DFT results

When GaSb (F-43m) (in tension along [211], other stresses relaxed) is calculated with r2SCAN, the length of the most stretched Ga–Sb bond at 12.5% tensile strain is 2.860 angstrom, the length of the most stretched Ga–Sb bond at 15% tensile strain is 2.916 angstrom, the length of the most stretched Ga–Sb bond at 17.5% tensile strain is 2.982 angstrom, the length of the most stretched Ga–Sb bond at 19.1% tensile strain is 3.037 angstrom, the length of the most stretched Ga–Sb bond at 20% tensile strain is 3.073 angstrom and the length of the most stretched Ga–Sb bond at 21.2% tensile strain is 3.113 angstrom.